DFT results

PBEsol gives antiperovskite InLa3O (at 1.5 GPa) (remark: without LO-TO splitting) a top zone-centre optical mode of 369 cm^-1.
PBEsol gives La3MgN (Pm-3m) a mean density of states in a window of roughly ±0.2 eV centred on E_F of 0.886 states/eV per atom, a Voigt–Reuss–Hill shear modulus of 36.38 GPa, an E_VRH of 91.15 GPa, a single-crystal elastic constant C11 of 117.7 GPa, a single-crystal elastic constant C12 of 33.29 GPa and a single-crystal elastic constant C44 of 32.94 GPa.
PBEsol predicts that KTaP2 (I-42d) (remark: doubtful: the cell is unstable against strain in DFT) has a single-crystal elastic constant C11 of 47.97 GPa, a single-crystal elastic constant C12 of 19.99 GPa, a single-crystal elastic constant C13 of 19.11 GPa, a single-crystal elastic constant C33 of 22.49 GPa and a single-crystal elastic constant C44 of -8.19 GPa.
PBEsol predicts that Mo2YLaN6 (Amm2) (-0.75% biaxial strain in the (010) plane) has a volume per atom of 13.9 Å^3/atom.
r2SCAN-L gives Ru4LaCaP4 (Cmmm) a mean density of states in a window of roughly ±0.4 eV centred on E_F of 0.411 states/eV per atom and a CaRu2P2–LaRu2P2 mixing energy (I4/mmm endmembers as reference) of 4.797 meV per atom.
r2SCAN gives RbGeP (R3m) a direction-averaged hole mass m_h (harmonic mean) of 0.331 m₀.
PET-OMAD-S (machine-learned potential) gives spinel magnesium orthogermanate (-1.5% uniaxial strain along [001]) a strain energy E_s of 1.490 meV per atom and a uniaxial tensile stress (negative in compression) of -3.185 GPa.
RPA@r2SCAN predicts that PdAg2Cu (I4/mmm) has a formation enthalpy of -0.04 eV/atom.
HSE06 gives Al2Ru (Fm-3m) a lowest q = 0 optical phonon frequency ν_opt (minus sign if imaginary) of 253.7 cm^-1.
PBEsol predicts that GaZnTi2 (P4/mmm) has an intrinsic resistivity at 300 K of 21.5 uOhm cm.
PBEsol predicts that HfSnO3 (R3m) has a bulk modulus of 129 GPa.
MACE-MPA-0 (machine-learned potential) gives calcium metaniobate (CaNb2O6) (C2/m) (+0.5% biaxial strain in the (001) plane) a strain energy E_s of 0.440 meV per atom and a mean in-plane normal stress in the tension-positive convention of 0.978 GPa.
PET-OMat-S (machine-learned potential) predicts that CuCNSe (P63mc) has a volume per atom of 20.2 Å^3/atom.
PET-OMAD-S (machine-learned potential) gives Ti3Ta6MoW2 (Immm) a transverse acoustic velocity v_T in polycrystalline form of 1.730 km s⁻¹ and a Debye temperature from elastic wave velocities of 227.2 K.
PBEsol predicts that Al3NSb2 (I-4m2) has a volume per atom of 20.8 Å^3/atom.
optPBE-vdW predicts that Co4P4Se3S (R3) has a volume per atom of 14.7 Å^3/atom.
PBEsol gives TiTlAuAg2Se4 (P-42m) a direction-averaged hole mass m_h (harmonic mean) of 0.488 m₀, a single-crystal elastic constant C11 of 59.36 GPa, a single-crystal elastic constant C12 of 32.96 GPa, a single-crystal elastic constant C13 of 34.09 GPa and a single-crystal elastic constant C33 of 64.57 GPa.
r2SCAN+D3(BJ)-ATM gives K2SeS (P63mc) (+4.5% biaxial strain in the (0001) plane) a lowest q = 0 optical phonon frequency ν_opt (minus sign if imaginary) of 41.59 cm^-1, a mean clamped-ion dielectric constant of 3.417 and an isotropically averaged refractive index n(λ → ∞) of 1.849.
DD-r2SCANH predicts that NiAs-type magnesium selenide has a calculated energy gap of 4.03 eV. Measurements on MgSe (zinc blende, F-43m) find a band gap of 4.05 eV (300 K).
PBEsol gives hafnium disilicide (HfSi2) (P6222) a lowest q = 0 optical phonon frequency ν_opt (minus sign if imaginary) of 99.44 cm^-1.
PET-OMat-S (machine-learned potential) predicts that Sn5Si3 (P-43m) has a bulk modulus of 46 GPa.
PBEsol gives TiPSe (Immm) a lowest q = 0 optical phonon frequency ν_opt (minus sign if imaginary) of 137.7 cm^-1.
BLYP gives BiPbPtO6 (P312) a lowest q = 0 optical phonon frequency ν_opt (minus sign if imaginary) of 57.02 cm^-1.
PBEsol predicts that Cu2Nb (I4/mmm) has a volume per atom of 13.4 Å^3/atom.
rev-vdW-DF2 gives RhW2 (Fd-3m) (on the lattice of Cr2Rh) a mean density of states in a window of roughly ±0.2 eV centred on E_F of 0.526 states/eV per atom.
r2SCAN+D3(BJ)-ATM predicts that BeZn4Se5 (R3m) has a formation enthalpy of -0.83 eV/atom.
r2SCAN gives HgSnS2 (R-3m) a lowest q = 0 optical phonon frequency ν_opt (minus sign if imaginary) of 19.25 cm^-1.
HSEsol predicts that trizinc dinitride (Zn3N2) (C2/m) (remark: doubtful) has a calculated minimum direct band gap of 0.863 eV. In experiments on Zn3N2 (Ia-3), the optical gap is 1.52 eV (film, direct transition assumed, optical absorption).
r2SCAN gives AlAg2Sc3 (P-3m1) a ρ_calc of 5.271 g/cm^3, an average nearest-neighbor distance of 2.891 Å, an a of 4.812 Å, a c of 5.930 Å and a ⟨d⟩ from the Sc site to its 14 NNs of 3.153 Å.
PBEsol gives Al6ScY2 (P6/mmm) (on the lattice of Y2ScGa6) (remark: doubtful) a mean density of states in a window of roughly ±0.2 eV centred on E_F of 0.539 states/eV per atom.
rev-vdW-DF2 predicts that AgNa2AsS4 (I-4) has a formation enthalpy of -0.60 eV/atom.
PBEsol predicts that Sn2ClF5 (I4mm) (on the lattice of Pb2ClF5) has a lowest q = 0 optical phonon frequency ν_opt (minus sign if imaginary) of 14.91 cm^-1.